Computed values

compound; symmetry; functional; remark; largest atomic magnetic moment [μB]; J_s [T]; Fermi-level spin polarization magnitude [%]; ferromagnetic stabilization energy relative to the lowest competing magnetic order [meV per magnetic atom]; measured
orthorhombic AlHo; Cmcm; r²SCAN; "4f moments left out; the magnetic order is undecided"; 0.13; 0.00; 0.00; -2.9; "AlHo (Pbcm): saturation moment per atom = 3.55 μB; AlHo (orthorhombic, Pbcm): ordered moment = 8.8 μB (for Ho, neutron diffraction)"